Simulation summary

With RPBE//r2SCAN+rVV10, we obtain for the etch step (*O)3SiF + PF5(g) → (*O)2SiF2 + *OPF4 (PF5 breaking the Si-O back bond) on α-cristobalite SiO2(101) at a single-silanol coverage of 4.9 groups/nm² (1.63 nm² supercell) (remark: r2SCAN+rVV10 missed its lab check on barriers) a reaction barrier measured from the adsorbed initial state of 1.81 eV, an energy of the transition state with respect to the infinitely separated reactants of 1.98 eV, a reverse barrier height of 0.31 eV and an overall energy barrier (largest rise from any state to a later one) of 1.98 eV. Calculations on the etch step (*Si)2(*SiF)CF + HF(g) → (*Si)(*SiF)CHF + *SiF (HF breaking the C-Si back bond; C in place of the reacting Si atom) on Si(100)-(2×1), with one F on each dimer atom (1.18 nm² cell) with HSE06-D3(BJ)//r2SCAN+rVV10 (remark: r2SCAN+rVV10 missed its lab check on barriers) yield a reaction barrier measured from the adsorbed initial state of 1.88 eV, an energy of the transition state with respect to the infinitely separated reactants of 1.57 eV and a reverse barrier height of 2.36 eV. Calculations on the reaction GeH3* → GeH* + H2(g) (elimination from an adsorbed fragment; the group's H leaves with one of its own H atoms) at the two atoms of one dimer (Ge-GeH3 and Ge-H) on otherwise H-covered Si(001)-2×1 (2.36 nm² cell) with rev-vdW-DF2//r2SCAN+rVV10 (remark: not checked against measurements; a lower path may exist) yield an Ea of 1.70 eV and a reverse barrier height with respect to the products in their adsorbed state of 0.56 eV.